orthorhombic PdTl2I2Br2 in #25 by r2SCAN+rVV10 -> quadrupole coupling size (Br) 211 MHz, highest NQR line (Br) 106 MHz
cubic Sc2Pt2O7 in #227 by r2SCAN -> mean Bader charge (Pt) 1.64 e, mean Bader charge (Sc) 2.15 e, mean Bader charge (O) -1.08 e
orthorhombic Zn4Pt4Sr3 in #71 by r2SCAN -> resistivity times mean free path along worst axis 24.1 ×10⁻¹⁶ Ω m²
monoclinic FeNaP2O6F2 in #14 by r2SCAN+U -> energy above hull 0.0 meV/atom, density 3.08 g/cm³